| compound | space group | system | method | remark | result |
|---|---|---|---|---|---|
| CuAlSiSe4 | No. 5 | - | GGA-PBEsol | doubtful | density of electronic states g(E) within roughly 0.4 eV on either side of the Fermi level 0.285 states/eV per atom |
| Ag2CuAl9 | No. 123 | - | r²SCAN | doubtful | density of electronic states g(E) within roughly 0.4 eV on either side of the Fermi level 0.366 states/eV per atom |
| YAgAu3In | R3m | - | GGA-PBEsol | - | density of electronic states g(E) within roughly 0.4 eV on either side of the Fermi level 0.203 states/eV per atom |
| cubic ReO3 | - | vanadium dopant on a rhenium site, substitution level 1/8 | r²SCAN | doubtful: the k-mesh, or the interpolation on it, may be too coarse | density of electronic states g(E) within roughly 0.4 eV on either side of the Fermi level 0.206 states/eV per atom |
| Ge3C | No. 186 | neutral vacant germanium site (next to 3 C), simulation box of 32 atoms | GFN1-xTB (tight binding) | - | density of electronic states g(E) within roughly 0.4 eV on either side of the Fermi level 0.161 states/eV per atom |
| NbMoSe3Te | No. 156 | - | r2SCAN+D3(BJ) | - | density of electronic states g(E) within roughly 0.4 eV on either side of the Fermi level 0.428 states/eV per atom |
| PdIrCo3 | No. 10 | - | GGA-PBE | - | density of electronic states g(E) within roughly 0.4 eV on either side of the Fermi level 1.107 states/eV per atom; degree of spin polarisation around E_F -47.78 %; largest local spin magnetic moment μ_spin 1.994 Bohr magnetons |
| CsCl-type IrAl | - | - | r²SCAN | doubtful | density of electronic states g(E) within roughly 0.4 eV on either side of the Fermi level 0.234 states/eV per atom |
| SnSi5Ge5C | Pm | In substituting for Si (site 1 of 5), 1 in 10 | r²SCAN | - | density of electronic states g(E) within roughly 0.4 eV on either side of the Fermi level 0.116 states/eV per atom |
| TaNbN | No. 157 | - | GGA-PBEsol | - | density of electronic states g(E) within roughly 0.4 eV on either side of the Fermi level 0.398 states/eV per atom |
| RuCu | No. 166 | - | GGA-PBEsol | - | density of electronic states g(E) within roughly 0.4 eV on either side of the Fermi level 1.076 states/eV per atom |
| delafossite AuAlO2 | No. 166 | - | GGA-PBEsol | doubtful: the average over energy may be far from the value at the Fermi level itself, and can even change the other way | density of electronic states g(E) within roughly 0.4 eV on either side of the Fermi level 0.014 states/eV per atom |
| MoRe3S4Te4 | No. 160 | neutral rhenium self-interstitial, simulation box of 48 atoms | r²SCAN | - | density of electronic states g(E) within roughly 0.4 eV on either side of the Fermi level 0.194 states/eV per atom |
| CuAl | No. 187 | - | AM05 | - | density of electronic states g(E) within roughly 0.4 eV on either side of the Fermi level 0.254 states/eV per atom |
| Si3C | No. 160 | boron dopant on a carbon site, B doping level: 25% | r²SCAN | doubtful | density of electronic states g(E) within roughly 0.4 eV on either side of the Fermi level 0.120 states/eV per atom |
| AgAlTe2 | No. 166 | antimony dopant on a tellurium site, substitution level 1/14 | LDA | - | density of electronic states g(E) within roughly 0.4 eV on either side of the Fermi level 0.368 states/eV per atom |
| Hf4Zr2C3N3 | No. 8 | - | r²SCAN | - | density of electronic states g(E) within roughly 0.4 eV on either side of the Fermi level 0.217 states/eV per atom |
| NbWS3Te | No. 25 | - | PBE+D3(BJ) | - | density of electronic states g(E) within roughly 0.4 eV on either side of the Fermi level 0.454 states/eV per atom |
| NbCu | P63/mmc | - | GGA-PBE | - | density of electronic states g(E) within roughly 0.4 eV on either side of the Fermi level 0.847 states/eV per atom |
| VSi5C6 | No. 115 | - | LAK | - | density of electronic states g(E) within roughly 0.4 eV on either side of the Fermi level 0.184 states/eV per atom |
| Si5C3Ge2 | No. 8 | gallium dopant on a silicon site (site 5 of 5), Ga doping level: 20% | r²SCAN | - | density of electronic states g(E) within roughly 0.4 eV on either side of the Fermi level 0.097 states/eV per atom |
| ThSc3As4 | Pm-3m | neutral Th vacancy, 32-atom cell | r²SCAN | - | density of electronic states g(E) within roughly 0.4 eV on either side of the Fermi level 0.193 states/eV per atom |
| ZnMn2Se4 | No. 141 | neutral manganese-on-zinc antisite, simulation box of 28 atoms | MS2 | - | density of electronic states g(E) within roughly 0.4 eV on either side of the Fermi level 0.362 states/eV per atom; degree of spin polarisation around E_F 95.08 %; net μ_spin per cell 36.99 Bohr magnetons; largest local spin magnetic moment μ_spin 4.164 Bohr magnetons |
| TaSiC2 | No. 186 | - | GGA-PBEsol | - | density of electronic states g(E) within roughly 0.4 eV on either side of the Fermi level 0.341 states/eV per atom |
| Au5As | No. 155 | - | LAK | - | density of electronic states g(E) within roughly 0.4 eV on either side of the Fermi level 0.304 states/eV per atom |
| PdSe2 | No. 205 | cobalt dopant on a palladium site, substitution level 1/8 | optB88-vdW | - | density of electronic states g(E) within roughly 0.4 eV on either side of the Fermi level 0.582 states/eV per atom |
| L12 Ti3Al | No. 221 | - | GGA-PBE | - | density of electronic states g(E) within roughly 0.4 eV on either side of the Fermi level 1.178 states/eV per atom; Drude plasma energy ħω_p averaged over directions 3.178 eV; (ρλ)_avg over directions 12.66 10⁻¹⁶ Ω m²; enthalpy of mixing ΔH_mix with respect to pure Fm-3m aluminum and Fm-3m titanium -307.0 meV atom⁻¹ |
| HfZrTiN3 | No. 156 | neutral zirconium-on-titanium antisite, simulation box of 24 atoms | LDA | - | density of electronic states g(E) within roughly 0.4 eV on either side of the Fermi level 0.327 states/eV per atom |
| W2Mo2Ge3Si5 | Pm | neutral Ge-on-Mo antisite (next to 3 Ge and 7 Si), 24-atom cell | TPSS | - | density of electronic states g(E) within roughly 0.4 eV on either side of the Fermi level 0.314 states/eV per atom |
| Li2ScTaS4 | No. 10 | - | GGA-PBE | - | density of electronic states g(E) within roughly 0.4 eV on either side of the Fermi level 0.338 states/eV per atom |
| ordered Sn0.375Si0.125Ge0.5 | No. 156 | neutral vacant germanium site (site 2 of 4), simulation box of 32 atoms | LDA | - | density of electronic states g(E) within roughly 0.4 eV on either side of the Fermi level 0.215 states/eV per atom |
| CaGaN | No. 129 | magnesium dopant on a calcium site, substitution level 1/8 | GGA-PBE | doubtful | density of electronic states g(E) within roughly 0.4 eV on either side of the Fermi level 0.162 states/eV per atom |